First-principles data

Calculations on the (110) surface of SrWO4 [Cmc21] (3.7 Å film) with PBEsol yield an ionization potential of 6.49 eV.
With PBEsol, we obtain for a neutral iodine antisite on the vanadium site in a sheet of VMgI$_{4}$ (36-atom cell) an ionization potential of 4.65 eV.
Calculations on a (010) slab of ZnCa$_{2}$NAs [P2$_{1}$/m] (5.7 Å film) with PBEsol yield an ionization potential of 3.99 eV.
With r2SCAN, we obtain for a (010) slab of AlIn$_{2}$NP$_{2}$ [Imm2] (9.8 Å film) an ionization potential of 4.66 eV.
With optB86b-vdW, we obtain for a (10$\bar{1}$0) slab of PbSe [P6$_{3}$/mmc] (14.6 Å film) an ionization potential of 4.75 eV.
Calculations on a (11$\bar{2}$0) slab of CsClF$_{6}$ [R$\bar{3}$m] (5.7 Å film) with SG4 yield an ionization potential of 7.75 eV.
Calculations on a (100) slab of BeNaP [P4/nmm] (11.2 Å film) with r2SCAN yield an ionization potential of 3.78 eV.
With PBEsol, we obtain for the (11-20) surface of Zn2STe [R3m] (4.0 Å film) an ionization potential of 5.73 eV.
With r²SCAN+D3(BJ), we obtain for a free-standing 2D crystal of InSe$_{3}$ [P1] (2 layers) (remark: doubtful) an ionization potential of 5.01 eV.
With HSE06, we obtain for a (10$\bar{1}$0) slab of AlFeCu$_{2}$O$_{4}$ [P$\bar{3}$m1] (12.2 Å film) (remark: doubtful: this k-mesh is coarse for a metal) an ionization potential of 5.60 eV.
Calculations on a (11$\bar{2}$0) slab of KClF$_{2}$ [R$\bar{3}$m] (13.0 Å film) with SCAN+rVV10 yield an ionization potential of 6.66 eV.
Calculations on a neutral sulfur antisite on the selenium site (site 3 of 4) in a sheet of Sn$_{3}$GeS$_{4}$Se$_{4}$ (36-atom cell) with r2SCAN yield an ionization potential of 6.33 eV.